DFT results

Pb6S5Te (No. 10) by DFT-PBEsol => lowest optical phonon frequency at Γ (imaginary shown as negative) 15.94 cm⁻¹
ZnRhSr2 (No. 160) by DFT-PBEsol => lowest optical phonon frequency at Γ (imaginary shown as negative) 76.40 cm⁻¹
In3Y4Mg (No. 139) by DFT-PBEsol => lowest optical phonon frequency at Γ (imaginary shown as negative) 75.07 cm⁻¹
RhCu3Ga3 (P63/m) by DFT-PBEsol => lowest optical phonon frequency at Γ (imaginary shown as negative) 68.87 cm⁻¹
K2HSBr (No. 11) by MACE-MPA-0 (machine-learned potential) => lowest optical phonon frequency at Γ (imaginary shown as negative) 35.74 cm⁻¹
ZnFrAs (No. 187) by PET-MAD-S 1.6 (machine-learned potential) => lowest optical phonon frequency at Γ (imaginary shown as negative) 47.91 cm⁻¹
ZnLiNaSe2 (No. 12) by DFT-PBEsol => lowest optical phonon frequency at Γ (imaginary shown as negative) 52.22 cm⁻¹
Ru3TaSi2 (No. 123) by PET-OMat-S (machine-learned potential) => lowest optical phonon frequency at Γ (imaginary shown as negative) 48.88 cm⁻¹
MoSc2Si2 (No. 127) by DFT-PBEsol => lowest optical phonon frequency at Γ (imaginary shown as negative) 125.4 cm⁻¹
SrBa2B2O6 (No. 12) by SevenNet-l3i5+D3(BJ) (machine-learned potential) => lowest optical phonon frequency at Γ (imaginary shown as negative) 83.11 cm⁻¹
AlZn2Rh3 (No. 65) by PET-OMAD-S (machine-learned potential) => lowest optical phonon frequency at Γ (imaginary shown as negative) 85.87 cm⁻¹
CdSr2PAs (No. 36) by DFT-PBEsol => lowest optical phonon frequency at Γ (imaginary shown as negative) 70.48 cm⁻¹
TaPd5Al4 (P4/mmm) by PET-OMat-S (machine-learned potential) => lowest optical phonon frequency at Γ (imaginary shown as negative) 54.94 cm⁻¹
GaVO3 (No. 63) by MACE-MPA-0 (machine-learned potential) (remark: not the ground state) => lowest optical phonon frequency at Γ (imaginary shown as negative) 63.30 cm⁻¹
ZrAg2Sr2S5 (No. 12) by PET-MAD-S 1.6 (machine-learned potential) => lowest optical phonon frequency at Γ (imaginary shown as negative) 13.41 cm⁻¹
Ga3PtNb2 (No. 194) by PET-MAD-S 1.6 (machine-learned potential) => lowest optical phonon frequency at Γ (imaginary shown as negative) 53.55 cm⁻¹